Calculated properties

formula & space group & theory & crystallographic density D$_x$ [g cm⁻³] & energy above the convex hull of competing phases [meV per atom] & cohesive energy of the solid [eV atom⁻¹] & D(E$_F$) [per eV per atom] \\
\hline
monoclinic Ca$_2$MnIrO$_6$ & P2$_1$/c & r²SCAN & 6.44 & 32 & 5.39 & 0.09 \\